* Si(100)-(2×1) with H-Si-Si-H surface dimers (one H per dimer atom), reaction Si-H* + SiH3Cl → Si-Cl* + SiH4, 1.18 nm² cell: rev-vdW-DF2//r2SCAN+rVV10 (remark: not checked against measurements) reaction energy (from the separated reactants to the adsorbed products) -0.24 eV, reaction energy (from the separated reactants to the separated products) -0.10 eV, desorption energy of the gaseous product 0.14 eV
* amorphous HfO2 with 6.7 OH per nm², reaction [C2H5O]* + MoCl5 → Cl* + [C2H5O]MoCl4 at a full inhibitor layer of ethanol (bound by EtOH + OH* → C2H5O* + H2O; 5.9 per nm²), less one molecule per cell,, 1.19 nm² cell: r2SCAN+rVV10 (remark: not checked against measurements; in the adsorbed product the ligand only bridges to the surface; one patch of a glass that a learned potential made) reaction energy (from the separated reactants to the adsorbed products) -2.05 eV
* bare (0001) face of ruthenium, reaction Et2S → C4H9S* + H* (by C-H scission; Et2S = diethyl sulfide), 1.01 nm² cell: rev-vdW-DF2//r2SCAN+rVV10 (remark: not checked against measurements) reaction energy (from the separated reactants to the adsorbed products, with the surface annealed) -2.41 eV
* surface reaction Si3H8(a) → SiH3SiHSiH3(a) + H(a) on the Si termination of CoSi2(111) in the presence of 16.1 preadsorbed Si atoms per nm², 1.12 nm² cell: r2SCAN+rVV10//rev-vdW-DF2 (remark: not checked against measurements) reaction energy (each species adsorbed separately) -1.22 eV